Q: What does DFT-r2SCAN give for the (100) surface of YPtGe (space group Pnma) (ending in half a plane of Y over Ge)?
A: The work function φ is 3.52 eV.

Task: estimate the DFT-r2SCAN result for the (11-20) face of hexagonal ScOsGe (space group P-62m, No. 189) (top layer 2 Sc, then Os).
Answer: work function φ 3.71 eV

Q: What does DFT-r2SCAN give for the (100) face of orthorhombic La3Cu2Al3 (space group Cmcm, No. 63) (top layer La3Cu2Al3, then La3Cu2Al3)?
A: The work function φ is 3.26 eV.

Task: estimate the r2SCAN+rVV10 result for the (10-1) face of monoclinic La4GeBiTe2 (space group P2/m, No. 10) (top layer La, then BiTe).
Answer: work function φ 3.24 eV

Q: What does DFT-r2SCAN give for the (10-11) surface of ZrNbC2 (space group R-3m) (ending in half a plane of Zr over C)?
A: The work function φ is 2.28 eV.

Q: What does DFT-r2SCAN give for the (001) face of triclinic Ca8Al3 (space group P-1, No. 2) (top layer 2 Ca, then Ca)?
A: The work function φ is 2.62 eV.

Task: estimate the DFT-r2SCAN result for the (10-10) face of trigonal Co2Al2Si (space group P-3m1, No. 164) (top layer a half layer of Si, then CoAl).
Answer: work function φ 4.69 eV

As measured, W (Im-3m) has a work function of 4.6 eV (single crystal, (100) face, field emission).
Q: What does DFT-r2SCAN give for the (100) surface of W (space group Pm-3n) (ending in half a plane of W over 3 W)?
A: The work function φ is 4.57 eV.

Task: estimate the DFT-r2SCAN result for the (110) face of orthorhombic Ti2VAl3 (space group Cmmm, No. 65) (top layer Al, then Ti, Al and Ti).
Answer: work function φ 4.05 eV

Task: estimate the DFT-r2SCAN result for the (111) face of cubic HfMo2 (space group Fd-3m, No. 227) (top layer a half layer of Hf, then Mo).
Answer: work function φ 3.55 eV

Q: What does DFT-r2SCAN give for the (111) surface of TiNbFe4 (space group F-43m) (ending in Ti over Fe)?
A: The work function φ is 4.29 eV.

Task: estimate the DFT-r2SCAN result for the (102) face of tetragonal CoPd3 (space group P4/mmm, No. 123) (top layer Pd, then CoPd).
Answer: work function φ 4.94 eV

Q: What does DFT-r2SCAN give for the (100) face of monoclinic Ca4Ni3C5 (space group C2/m, No. 12) (top layer Ca, then C)?
A: The work function φ is 2.57 eV.

Q: What does DFT-r2SCAN give for the (001) face of orthorhombic La3Au4Ge4 (space group Immm, No. 71) (top layer a half layer of La, then 2 Au)?
A: The work function φ is 3.27 eV.

Task: estimate the DFT-r2SCAN result for the (0001) face of trigonal ScMgAu2Zn2 (space group P-3m1, No. 164) (top layer Mg, then AuZn).
Answer: work function φ 2.94 eV

Task: estimate the DFT-r2SCAN result for the (101) face of tetragonal DyCu2Ge2 (space group I4/mmm, No. 139) (top layer Dy, then Cu).
Answer: work function φ 2.57 eV

Q: What does DFT-r2SCAN give for the (011) face of orthorhombic MnB4 (space group Immm, No. 71) (top layer B, then B)?
A: The work function φ is 5.24 eV.

Task: estimate the DFT-r2SCAN result for the (102) face of triclinic Cu4NiSi2S7 (space group P1, No. 1) (top layer Cu2.5NiSi2 (out of Cu4NiSi2), then 7 S).
Answer: work function φ 4.86 eV

Q: What does DFT-r2SCAN give for the (0001) surface of Nb5Si3B (space group P63/mcm) (ending in half a plane of Nb2B over Nb3Si3)?
A: The work function φ is 3.50 eV.

Task: estimate the DFT-r2SCAN result for the (111) face of tetragonal TiAuGa2 (space group P4/mmm, No. 123) (top layer TiAuGa2, then TiAuGa2).
Answer: work function φ 4.43 eV

Q: What does DFT-r2SCAN give for the (111) surface of Sc3AlO (space group Pm-3m) (ending in half a plane of O over Sc3Al)?
A: The work function φ is 4.04 eV.

Q: What does r2SCAN+rVV10 give for the (0001) face of hexagonal Y5Sb3 (space group P63/mcm, No. 193) (top layer 2 Y, then Y3Sb3)?
A: The work function φ is 3.03 eV.

Q: What does DFT-r2SCAN give for the (100) face of Heusler Ni2TiGa (space group Fm-3m, No. 225) (top layer a half layer of Ni, then TiGa)?
A: The work function φ is 4.41 eV.

Task: estimate the DFT-r2SCAN result for the (100) face of cubic GaSi23 (space group Pm-3n, No. 223) (top layer 6 Si (out of GaSi6), then 2 Si).
Answer: work function φ 4.80 eV